Relaxed structures from a DFT study of Cl at the coincidence interface of Ru(0001) with N-terminated wurtzite AlN(000-1)

They can include metastable forms and reference structures, such as a clean host or a free molecule. Learned potentials proposed many of the starting structures, and made any amorphous part.

A periodic cell (Al36ClN36Ru83), relaxed in r2SCAN with the first 30 atoms held:
156
Lattice="8.1129 4.684 0 -8.1129 4.684 0 0 0 25.2926" pbc="T T T"
N 0.906 1.561 21.113
N -1.788 3.129 21.113
N 3.62 3.129 21.113
N -4.504 4.696 21.113
N 0.905 4.696 21.113
N 6.314 4.696 21.113
N -1.799 6.245 21.113
N 3.61 6.245 21.113
N 0.916 7.813 21.113
Al -2.707 1.585 21.735
Al 2.702 1.585 21.735
Al -5.381 3.128 21.735
Al 0.028 3.128 21.735
Al -2.707 4.673 21.735
Al 2.701 4.673 21.735
Al -0.002 6.269 21.735
Al -2.676 7.812 21.735
Al -0.003 9.357 21.735
Ru 0.454 0.797 24.233
Ru -3.598 3.129 24.205
Ru -0.901 3.12 24.233
Ru 1.81 3.129 24.205
Ru 4.508 3.12 24.233
Ru -4.94 5.469 24.233
Ru -2.25 5.481 24.233
Ru 0.469 5.469 24.233
Ru 3.159 5.481 24.233
Ru 5.878 5.469 24.233
Ru -0.894 7.813 24.205
Ru 1.803 7.804 24.233
Ru -0.893 1.567 1.02
Ru 1.833 1.575 1.011
Ru -4.958 3.888 1.015
Ru -2.261 3.928 1.016
Ru 0.452 3.887 1.012
Ru 3.146 3.927 1.012
Ru 5.86 3.888 1.016
Ru -3.597 6.251 1.02
Ru -0.872 6.257 1.015
Ru 1.811 6.251 1.02
Ru 4.538 6.257 1.015
Ru 0.443 8.61 1.016
Ru 0.466 0.796 3.127
Ru -3.597 3.13 3.135
Ru -0.9 3.131 3.128
Ru 1.812 3.13 3.15
Ru 4.506 3.131 3.127
Ru -4.949 5.465 3.129
Ru -2.24 5.478 3.131
Ru 0.462 5.463 3.127
Ru 3.169 5.477 3.129
Ru 5.871 5.465 3.131
Ru -0.893 7.814 3.137
Ru 1.804 7.814 3.13
Ru -0.893 1.568 5.277
Ru 1.812 1.566 5.277
Ru -4.948 3.91 5.271
Ru -2.247 3.909 5.271
Ru 0.457 3.912 5.276
Ru 3.165 3.912 5.277
Ru 5.869 3.915 5.271
Ru -3.597 6.252 5.277
Ru -0.896 6.253 5.273
Ru 1.811 6.252 5.277
Ru 4.516 6.255 5.271
Ru 0.461 8.591 5.272
Ru 0.437 0.776 7.4
Ru -3.598 3.13 7.426
Ru -0.894 3.121 7.408
Ru 1.811 3.131 7.421
Ru 4.536 3.116 7.4
Ru -4.94 5.475 7.408
Ru -2.261 5.465 7.427
Ru 0.462 5.497 7.4
Ru 3.156 5.477 7.409
Ru 5.871 5.488 7.426
Ru -0.894 7.814 7.42
Ru 1.825 7.803 7.426
Ru 1.78 1.515 9.487
Ru -4.943 3.946 9.548
Ru -2.218 3.888 9.548
Ru 3.226 3.911 9.488
Ru 0.429 3.967 9.486
Ru 5.879 3.955 9.528
Ru -0.934 6.24 9.53
Ru 4.484 6.24 9.549
Ru 0.492 8.564 9.528
Ru -0.881 1.578 9.578
Ru 1.812 6.239 9.579
Ru -3.608 6.258 9.578
Cl 1.814 3.112 11.355
Ru -0.894 7.817 11.524
Ru 0.35 0.588 11.632
Ru -3.597 3.128 11.55
Ru -0.697 3.13 11.639
Ru 4.745 3.134 11.633
Ru -2.335 5.326 11.627
Ru 3.063 5.306 11.64
Ru -5.041 5.642 11.642
Ru 5.79 5.622 11.626
Ru 0.341 5.67 11.634
Ru 1.982 7.808 11.626
N 0.011 0.023 13.699
N -2.684 1.553 13.691
N -0.028 3.124 13.711
N 5.399 3.123 13.701
N -2.69 4.707 13.692
N 2.727 4.723 13.71
N -5.379 6.22 13.715
N 0.021 6.238 13.701
N 2.693 7.809 13.692
Al 0.919 1.58 14.244
Al 3.597 3.13 14.244
Al 0.916 4.674 14.243
Al 6.317 4.684 14.25
Al -1.79 6.253 14.25
Al 0.905 7.815 14.249
Al -1.802 3.129 14.251
Al -4.496 4.682 14.253
Al 3.618 6.257 14.252
N 0.912 1.571 16.153
N -1.806 3.129 16.159
N 3.609 3.129 16.153
N -4.494 4.679 16.159
N 0.911 4.685 16.152
N 6.319 4.685 16.154
N -1.792 6.254 16.154
N 3.62 6.26 16.159
N 0.905 7.813 16.154
Al 0.009 0.008 16.729
Al -2.696 1.567 16.734
Al -5.402 3.128 16.734
Al 0.004 3.128 16.725
Al 5.413 3.128 16.729
Al -2.696 4.69 16.734
Al 2.714 4.693 16.725
Al -5.399 6.247 16.724
Al 0.01 6.248 16.729
N 0.007 0.005 18.631
N -2.697 1.567 18.635
N 2.712 1.568 18.629
N -5.401 3.128 18.635
N 0.008 3.128 18.629
N 5.417 3.128 18.631
N -2.697 4.69 18.635
N 2.712 4.689 18.63
N 0.007 6.252 18.631
Al 0.908 1.565 19.207
Al -1.792 3.128 19.209
Al 3.615 3.128 19.207
Al -4.501 4.693 19.209
Al 0.908 4.692 19.207
Al 6.316 4.692 19.209
Al -1.796 6.249 19.209
Al 3.612 6.248 19.209
Al 0.911 7.812 19.209

A periodic cell (Al36ClN36Ru83), relaxed in r2SCAN with the first 30 atoms held:
156
Lattice="8.1129 4.684 0 -8.1129 4.684 0 0 0 25.2926" pbc="T T T"
N 0.906 1.561 21.113
N -1.788 3.129 21.113
N 3.62 3.129 21.113
N -4.504 4.696 21.113
N 0.905 4.696 21.113
N 6.314 4.696 21.113
N -1.799 6.245 21.113
N 3.61 6.245 21.113
N 0.916 7.813 21.113
Al -2.707 1.585 21.735
Al 2.702 1.585 21.735
Al -5.381 3.128 21.735
Al 0.028 3.128 21.735
Al -2.707 4.673 21.735
Al 2.701 4.673 21.735
Al -0.002 6.269 21.735
Al -2.676 7.812 21.735
Al -0.003 9.357 21.735
Ru 0.454 0.797 24.233
Ru -3.598 3.129 24.205
Ru -0.901 3.12 24.233
Ru 1.81 3.129 24.205
Ru 4.508 3.12 24.233
Ru -4.94 5.469 24.233
Ru -2.25 5.481 24.233
Ru 0.469 5.469 24.233
Ru 3.159 5.481 24.233
Ru 5.878 5.469 24.233
Ru -0.894 7.813 24.205
Ru 1.803 7.804 24.233
Ru -0.876 1.595 1.016
Ru 1.845 1.6 1.014
Ru -4.943 3.915 1.017
Ru 0.466 3.916 1.017
Ru 5.874 3.916 1.017
Ru -2.244 3.957 1.017
Ru 3.166 3.956 1.016
Ru -3.582 6.28 1.02
Ru -0.857 6.284 1.016
Ru 1.827 6.278 1.02
Ru 4.551 6.285 1.015
Ru 0.461 8.64 1.012
Ru 0.494 0.849 3.147
Ru -3.569 3.186 3.136
Ru -0.873 3.183 3.133
Ru 1.841 3.184 3.133
Ru 4.538 3.186 3.134
Ru -4.919 5.518 3.129
Ru -2.209 5.534 3.136
Ru 0.49 5.517 3.132
Ru 3.198 5.533 3.136
Ru 5.901 5.518 3.129
Ru -0.862 7.871 3.133
Ru 1.831 7.869 3.131
Ru -0.847 1.655 5.278
Ru 1.856 1.655 5.281
Ru -4.904 3.998 5.28
Ru -2.199 3.997 5.277
Ru 0.505 3.996 5.282
Ru 3.211 3.995 5.275
Ru 5.914 3.999 5.283
Ru -3.55 6.338 5.272
Ru -0.847 6.337 5.274
Ru 1.857 6.334 5.273
Ru 4.56 6.338 5.277
Ru 0.506 8.68 5.278
Ru 0.518 0.903 7.433
Ru -3.547 3.249 7.425
Ru -0.821 3.253 7.414
Ru 1.867 3.256 7.41
Ru 4.595 3.251 7.421
Ru -4.882 5.585 7.409
Ru -2.184 5.59 7.42
Ru 0.517 5.59 7.429
Ru 3.219 5.583 7.422
Ru 5.92 5.586 7.413
Ru -0.843 7.931 7.411
Ru 1.895 7.921 7.399
Ru -0.872 1.744 9.536
Ru 1.917 1.744 9.523
Ru -2.154 4.036 9.521
Ru 3.27 4.024 9.524
Ru -3.515 6.403 9.539
Ru 1.875 6.385 9.545
Ru 4.561 6.398 9.548
Ru 0.561 8.662 9.49
Ru -4.878 4.081 9.571
Ru 0.537 4.074 9.57
Ru 5.968 4.086 9.58
Ru -0.833 6.415 9.56
Cl 0.501 0.873 11.309
Ru -0.717 3.327 11.637
Ru 4.755 3.254 11.636
Ru -3.462 3.353 11.578
Ru 1.959 3.383 11.606
Ru -2.225 5.517 11.563
Ru 3.181 5.506 11.558
Ru -4.882 5.722 11.621
Ru 0.437 5.755 11.647
Ru 5.763 5.716 11.666
Ru 2.068 7.84 11.661
Ru -0.738 8.105 11.65
N -2.775 4.55 13.614
N 2.63 4.548 13.617
N -0.084 2.974 13.669
N -5.481 6.088 13.675
N -0.038 6.071 13.731
N 5.363 6.085 13.74
N -2.818 7.668 13.707
N 2.612 7.672 13.718
N -0.132 9.13 13.757
Al 0.795 1.363 14.183
Al -1.867 2.984 14.239
Al 3.513 2.975 14.237
Al 0.835 4.523 14.246
Al -4.579 4.551 14.232
Al -1.86 6.122 14.235
Al 3.544 6.115 14.245
Al 6.223 4.519 14.291
Al 0.821 7.644 14.286
N 0.844 1.449 16.111
N -1.858 3.03 16.144
N 3.541 3.023 16.143
N -4.548 4.58 16.14
N -1.852 6.146 16.138
N 3.553 6.141 16.145
N 0.861 4.568 16.15
N 6.243 4.577 16.19
N 0.859 7.691 16.187
Al -0.045 3.014 16.715
Al -2.75 4.592 16.73
Al 2.657 4.587 16.737
Al -5.467 6.144 16.71
Al -0.044 6.137 16.732
Al 5.359 6.152 16.73
Al -2.765 7.705 16.736
Al 2.662 7.71 16.733
Al -0.052 9.263 16.719
N -0.022 3.064 18.621
N -2.728 4.631 18.629
N 2.681 4.631 18.634
N -5.438 6.191 18.618
N -0.028 6.187 18.632
N 5.382 6.198 18.631
N -2.732 7.747 18.634
N 2.687 7.754 18.632
N -0.025 9.314 18.627
Al 0.877 1.508 19.209
Al -1.82 3.076 19.208
Al 3.584 3.072 19.21
Al -4.53 4.641 19.208
Al 0.878 4.635 19.209
Al 6.286 4.639 19.203
Al -1.826 6.194 19.214
Al 3.584 6.197 19.214
Al 0.884 7.758 19.204

A periodic cell (Al36ClN36Ru83), relaxed in r2SCAN with the first 30 atoms held:
156
Lattice="8.1129 4.684 0 -8.1129 4.684 0 0 0 25.2926" pbc="T T T"
N 0.906 1.561 21.113
N -1.788 3.129 21.113
N 3.62 3.129 21.113
N -4.504 4.696 21.113
N 0.905 4.696 21.113
N 6.314 4.696 21.113
N -1.799 6.245 21.113
N 3.61 6.245 21.113
N 0.916 7.813 21.113
Al -2.707 1.585 21.735
Al 2.702 1.585 21.735
Al -5.381 3.128 21.735
Al 0.028 3.128 21.735
Al -2.707 4.673 21.735
Al 2.701 4.673 21.735
Al -0.002 6.269 21.735
Al -2.676 7.812 21.735
Al -0.003 9.357 21.735
Ru 0.454 0.797 24.233
Ru -3.598 3.129 24.205
Ru -0.901 3.12 24.233
Ru 1.81 3.129 24.205
Ru 4.508 3.12 24.233
Ru -4.94 5.469 24.233
Ru -2.25 5.481 24.233
Ru 0.469 5.469 24.233
Ru 3.159 5.481 24.233
Ru 5.878 5.469 24.233
Ru -0.894 7.813 24.205
Ru 1.803 7.804 24.233
Ru -0.901 1.566 1.015
Ru 1.827 1.569 1.017
Ru -4.965 3.888 1.013
Ru -2.268 3.925 1.02
Ru 0.442 3.887 1.014
Ru 3.14 3.925 1.018
Ru 5.851 3.889 1.018
Ru -3.604 6.248 1.016
Ru 1.802 6.249 1.021
Ru -0.879 6.253 1.013
Ru 4.531 6.255 1.011
Ru 0.436 8.609 1.018
Ru 0.45 0.791 3.129
Ru -3.612 3.127 3.137
Ru -0.916 3.127 3.133
Ru 1.796 3.127 3.133
Ru 4.493 3.127 3.131
Ru -4.96 5.46 3.14
Ru -2.254 5.472 3.136
Ru 0.444 5.46 3.139
Ru 3.155 5.476 3.128
Ru 5.855 5.465 3.138
Ru -0.909 7.81 3.132
Ru 1.789 7.812 3.13
Ru -0.916 1.564 5.269
Ru 1.787 1.562 5.278
Ru -4.974 3.902 5.28
Ru -2.272 3.907 5.303
Ru 0.435 3.903 5.275
Ru 3.139 3.905 5.272
Ru 5.842 3.909 5.274
Ru -3.62 6.25 5.271
Ru -0.919 6.249 5.272
Ru 1.787 6.247 5.273
Ru 4.49 6.248 5.274
Ru 0.435 8.59 5.273
Ru 0.42 0.779 7.411
Ru -3.624 3.141 7.396
Ru -0.924 3.136 7.389
Ru 1.783 3.121 7.418
Ru 4.493 3.128 7.412
Ru -2.286 5.442 7.405
Ru -4.98 5.473 7.423
Ru 0.42 5.468 7.418
Ru 3.122 5.46 7.409
Ru 5.831 5.492 7.422
Ru -0.932 7.816 7.408
Ru 1.778 7.804 7.414
Ru 1.736 1.553 9.539
Ru -5.021 3.94 9.534
Ru 0.472 3.94 9.544
Ru 3.152 3.884 9.544
Ru 5.832 3.929 9.534
Ru -0.946 6.24 9.519
Ru 1.777 6.243 9.539
Ru -3.648 6.253 9.54
Ru 0.422 8.564 9.537
Ru -0.92 1.531 9.563
Ru 4.435 6.212 9.555
Cl -2.244 3.631 10.233
Ru -0.962 7.787 11.543
Ru 0.346 0.629 11.63
Ru 1.816 3.103 11.557
Ru 4.611 3.119 11.595
Ru 3.045 5.338 11.615
Ru -5.051 5.583 11.597
Ru 0.361 5.591 11.597
Ru 5.766 5.568 11.631
Ru 1.837 7.791 11.564
Ru -3.805 3.086 11.745
Ru -0.676 3.067 11.732
Ru -2.359 5.426 11.663
N -5.321 3.128 13.614
N -2.64 1.555 13.707
N 0.025 3.128 13.737
N 5.434 3.137 13.677
N -8.049 4.718 13.711
N -2.651 4.724 13.732
N 2.744 4.717 13.695
N -5.359 6.249 13.684
N 0.064 6.246 13.682
Al 3.642 3.139 14.238
Al -4.454 4.714 14.245
Al 0.945 4.696 14.249
Al 6.367 4.686 14.245
Al 3.664 6.241 14.248
Al -1.748 6.273 14.242
Al 0.962 7.819 14.213
Al 0.953 1.577 14.258
Al -1.775 3.14 14.27
N 3.636 3.135 16.146
N -4.473 4.691 16.148
N 3.646 6.261 16.148
N 0.951 7.817 16.124
N 0.943 1.578 16.16
N -1.776 3.134 16.166
N 0.938 4.692 16.153
N 6.351 4.687 16.151
N -1.758 6.268 16.151
Al -2.667 1.567 16.733
Al -5.37 3.133 16.732
Al 0.033 3.134 16.733
Al -8.071 4.692 16.721
Al -2.668 4.703 16.727
Al 2.738 4.696 16.729
Al -5.373 6.257 16.733
Al 0.041 6.26 16.723
Al -2.671 7.819 16.729
N -2.681 1.569 18.631
N -5.383 3.131 18.629
N 0.024 3.132 18.632
N -8.088 4.689 18.624
N -2.682 4.695 18.628
N 2.728 4.692 18.629
N -5.384 6.256 18.631
N 0.025 6.258 18.625
N -2.681 7.816 18.629
Al 0.922 1.567 19.209
Al -1.779 3.132 19.209
Al 3.631 3.132 19.212
Al -4.486 4.696 19.212
Al 0.922 4.696 19.21
Al 6.332 4.694 19.209
Al -1.781 6.253 19.209
Al 3.627 6.25 19.212
Al 0.928 7.815 19.212

A periodic cell (Al36ClN36Ru84), relaxed in r2SCAN with the first 30 atoms held:
157
Lattice="8.1129 4.684 0 -8.1129 4.684 0 0 0 25.2926" pbc="T T T"
N 0.906 1.561 21.113
N -1.788 3.129 21.113
N 3.62 3.129 21.113
N -4.504 4.696 21.113
N 0.905 4.696 21.113
N 6.314 4.696 21.113
N -1.799 6.245 21.113
N 3.61 6.245 21.113
N 0.916 7.813 21.113
Al -2.707 1.585 21.735
Al 2.702 1.585 21.735
Al -5.381 3.128 21.735
Al 0.028 3.128 21.735
Al -2.707 4.673 21.735
Al 2.701 4.673 21.735
Al -0.002 6.269 21.735
Al -2.676 7.812 21.735
Al -0.003 9.357 21.735
Ru 0.454 0.797 24.233
Ru -3.598 3.129 24.205
Ru -0.901 3.12 24.233
Ru 1.81 3.129 24.205
Ru 4.508 3.12 24.233
Ru -4.94 5.469 24.233
Ru -2.25 5.481 24.233
Ru 0.469 5.469 24.233
Ru 3.159 5.481 24.233
Ru 5.878 5.469 24.233
Ru -0.894 7.813 24.205
Ru 1.803 7.804 24.233
Ru -0.901 1.568 1.008
Ru 1.825 1.575 1
Ru -4.966 3.891 1.006
Ru -2.27 3.931 1.006
Ru 0.444 3.891 1.002
Ru 3.139 3.93 1.003
Ru 5.854 3.892 1.005
Ru -3.604 6.253 1.01
Ru -0.879 6.259 1.004
Ru 1.804 6.251 1.01
Ru 4.53 6.259 1.006
Ru 0.435 8.614 1.005
Ru 0.45 0.799 3.119
Ru -3.612 3.132 3.115
Ru -0.916 3.135 3.108
Ru 1.795 3.134 3.125
Ru 4.493 3.138 3.108
Ru -4.962 5.47 3.118
Ru -2.251 5.484 3.113
Ru 0.446 5.47 3.112
Ru 3.155 5.485 3.113
Ru 5.853 5.468 3.114
Ru -0.91 7.819 3.118
Ru 1.784 7.817 3.109
Ru -0.923 1.579 5.246
Ru 1.788 1.577 5.245
Ru -4.977 3.909 5.243
Ru -2.27 3.922 5.246
Ru 0.428 3.922 5.247
Ru -3.611 6.269 5.239
Ru 3.143 3.925 5.252
Ru 5.842 3.918 5.259
Ru -0.916 6.264 5.253
Ru 1.786 6.26 5.263
Ru 4.492 6.261 5.257
Ru 0.43 8.597 5.253
Ru 0.38 0.771 7.345
Ru 1.78 3.188 7.345
Ru -4.928 5.464 7.325
Ru -3.631 3.15 7.385
Ru -0.918 3.145 7.385
Ru 4.482 3.144 7.394
Ru -2.282 5.479 7.385
Ru 0.433 5.491 7.38
Ru 3.117 5.481 7.391
Ru 5.836 5.485 7.384
Ru -0.932 7.831 7.408
Ru 1.779 7.825 7.374
Ru 1.78 1.575 9.242
Ru -0.942 1.554 9.509
Ru -2.261 3.907 9.502
Ru 3.09 3.922 9.54
Ru -4.988 3.97 9.509
Ru 0.455 3.955 9.521
Ru 5.799 3.96 9.522
Ru -0.946 6.237 9.489
Ru -3.625 6.259 9.52
Ru 1.763 6.282 9.527
Ru 4.461 6.278 9.482
Ru 0.399 8.613 9.553
Cl 1.432 1.713 11.382
Ru -3.645 3.186 11.499
Ru 3.134 5.541 11.539
Ru -1.138 7.675 11.539
Ru -0.823 3.124 11.578
Ru 4.516 3.151 11.575
Ru -2.272 5.314 11.605
Ru 5.669 5.65 11.629
Ru 0.353 5.686 11.604
Ru 1.902 7.846 11.584
Ru -4.762 5.468 11.755
Ru -0.119 0.365 11.934
Ru 1.733 3.683 12.151
N -2.666 1.542 13.738
N 0.11 3.136 13.691
N -2.606 4.692 13.729
N 2.71 4.676 13.736
N 0.042 6.266 13.725
N -2.671 7.81 13.68
N 2.718 7.796 13.691
N -5.302 6.174 13.809
N 0.041 0.037 13.939
Al -1.737 3.113 14.24
Al 1.001 1.564 14.345
Al 3.672 3.086 14.288
Al -4.42 4.629 14.296
Al 6.319 4.674 14.308
Al -1.761 6.26 14.266
Al 3.639 6.254 14.251
Al 0.942 7.809 14.295
Al 0.89 4.753 14.36
N 0.958 1.582 16.221
N -1.75 3.113 16.151
N 3.644 3.124 16.181
N -4.451 4.65 16.194
N 0.927 4.692 16.217
N 6.328 4.675 16.203
N 3.635 6.239 16.154
N -1.766 6.256 16.175
N 0.941 7.8 16.197
Al -2.675 1.562 16.742
Al -8.08 4.687 16.741
Al -2.651 4.676 16.745
Al -5.373 3.11 16.762
Al 0.034 3.122 16.776
Al 2.743 4.682 16.758
Al -5.35 6.231 16.756
Al 0.025 6.261 16.776
Al -2.673 7.805 16.77
N -2.685 1.57 18.637
N -8.091 4.686 18.641
N -2.673 4.682 18.64
N 2.729 4.684 18.646
N -5.376 6.244 18.648
N -5.382 3.119 18.651
N 0.023 3.126 18.658
N 0.019 6.252 18.658
N -2.681 7.806 18.655
Al 0.927 1.558 19.217
Al -1.778 3.123 19.225
Al 3.631 3.123 19.224
Al -4.48 4.684 19.218
Al 0.922 4.691 19.223
Al 6.331 4.692 19.215
Al -1.784 6.243 19.226
Al 3.627 6.244 19.224
Al 0.926 7.814 19.221

A slab (Al36ClN36Ru84, net moment 5.8 μB), relaxed in r2SCAN with the first 30 atoms held:
157
Lattice="8.1129 4.684 0 -8.1129 4.684 0 0 0 36.14" pbc="T T F"
N 0.907 1.561 13.848
N -1.787 3.129 13.848
N 3.621 3.129 13.848
N -4.502 4.696 13.848
N 0.906 4.696 13.848
N 6.315 4.696 13.848
N -1.798 6.245 13.848
N 3.611 6.245 13.848
N 0.917 7.813 13.848
Al -2.706 1.585 14.47
Al 2.703 1.585 14.47
Al -5.38 3.128 14.47
Al 0.029 3.128 14.47
Al -2.706 4.672 14.47
Al 2.702 4.672 14.47
Al -0.001 6.269 14.47
Al -2.675 7.812 14.47
Al -0.002 9.356 14.47
Ru -3.597 3.128 16.94
Ru 1.811 3.128 16.94
Ru -0.893 7.812 16.94
Ru 0.455 0.797 16.967
Ru -0.9 3.12 16.967
Ru 4.509 3.12 16.967
Ru -4.939 5.469 16.967
Ru -2.249 5.481 16.967
Ru 0.47 5.468 16.967
Ru 3.16 5.481 16.967
Ru 5.879 5.468 16.967
Ru 1.804 7.804 16.967
N 0.009 0.006 6.5
N -2.696 4.69 6.5
N 2.713 4.69 6.5
N -2.696 1.567 6.645
N 2.713 1.567 6.646
N -5.4 3.128 6.647
N 0.009 3.128 6.647
N 5.418 3.128 6.646
N 0.009 6.251 6.646
Al 0.874 1.504 6.973
Al -1.83 3.191 6.972
Al 3.578 3.191 6.973
Al -4.426 4.69 6.973
Al 0.982 4.69 6.973
Al 6.391 4.69 6.972
Al -1.83 6.188 6.973
Al 3.578 6.188 6.973
Al 0.874 7.875 6.973
N 0.917 1.579 8.92
N -1.787 3.117 8.92
N 3.622 3.117 8.92
N -4.512 4.69 8.92
N 0.896 4.69 8.92
N 6.305 4.69 8.92
N -1.787 6.263 8.92
N 3.621 6.263 8.92
N 0.918 7.801 8.92
Al 0.009 0.005 9.43
Al -2.696 4.689 9.429
Al 2.713 4.689 9.429
Al -2.696 1.568 9.466
Al 2.713 1.568 9.466
Al -5.399 3.129 9.466
Al 0.01 3.129 9.466
Al 5.418 3.129 9.466
Al 0.009 6.252 9.466
N 0.008 0.004 11.364
N -2.697 1.569 11.383
N 2.712 1.569 11.382
N -5.398 3.129 11.382
N 0.011 3.128 11.382
N 5.419 3.129 11.382
N -2.696 4.688 11.363
N 2.712 4.688 11.364
N 0.008 6.253 11.383
Al 0.908 1.562 11.927
Al -1.792 3.131 11.927
Al 3.617 3.131 11.928
Al -4.498 4.693 11.928
Al 0.911 4.693 11.928
Al 6.319 4.693 11.927
Al -1.797 6.247 11.928
Al 3.612 6.246 11.927
Al 0.912 7.815 11.927
Ru -0.892 1.567 19.046
Ru 1.835 1.572 19.041
Ru -4.956 3.887 19.041
Ru -2.259 3.928 19.043
Ru 0.452 3.887 19.043
Ru 3.149 3.927 19.042
Ru 5.861 3.888 19.043
Ru -3.595 6.251 19.046
Ru -0.869 6.255 19.042
Ru 1.812 6.251 19.046
Ru 4.539 6.256 19.042
Ru 0.444 8.612 19.041
Ru 0.467 0.793 21.161
Ru -3.595 3.128 21.163
Ru -0.902 3.131 21.161
Ru 1.812 3.13 21.163
Ru 4.506 3.13 21.161
Ru -4.947 5.461 21.16
Ru -2.238 5.478 21.161
Ru 0.462 5.462 21.161
Ru 3.171 5.478 21.161
Ru 5.871 5.461 21.161
Ru -0.894 7.812 21.163
Ru 1.802 7.815 21.16
Ru -0.891 1.566 23.306
Ru 1.813 1.565 23.308
Ru -4.953 3.909 23.307
Ru -2.247 3.91 23.308
Ru 0.458 3.907 23.307
Ru 3.162 3.909 23.307
Ru 5.868 3.908 23.307
Ru -3.599 6.25 23.305
Ru -0.891 6.252 23.308
Ru 1.811 6.252 23.306
Ru 4.516 6.252 23.307
Ru 0.461 8.595 23.308
Ru -3.599 3.13 25.448
Ru -0.889 3.127 25.441
Ru 1.812 3.127 25.448
Ru 4.516 3.126 25.44
Ru -2.248 5.469 25.441
Ru 0.46 5.474 25.441
Ru 3.163 5.471 25.441
Ru 5.87 5.471 25.441
Ru -0.891 7.814 25.448
Ru 0.457 0.785 25.455
Ru -4.949 5.473 25.455
Ru 1.814 7.811 25.455
Ru -0.898 1.572 27.583
Ru 1.813 1.575 27.58
Ru -4.941 3.907 27.58
Ru -2.24 3.911 27.581
Ru 0.46 3.913 27.58
Ru 3.168 3.913 27.58
Ru 5.867 3.91 27.58
Ru -0.892 6.25 27.581
Ru 1.813 6.244 27.583
Ru 4.519 6.249 27.58
Ru -3.588 6.256 27.584
Ru 0.455 8.59 27.58
Ru 0.465 0.787 29.638
Ru -3.562 3.111 29.617
Ru -0.893 3.151 29.624
Ru 1.814 3.167 29.617
Ru 4.521 3.151 29.624
Ru -4.949 5.47 29.637
Ru -2.223 5.464 29.625
Ru 0.444 5.458 29.624
Ru 3.184 5.459 29.624
Ru 5.849 5.463 29.624
Ru -0.923 7.795 29.617
Ru 1.813 7.817 29.638
Cl -6.303 4.689 31.574
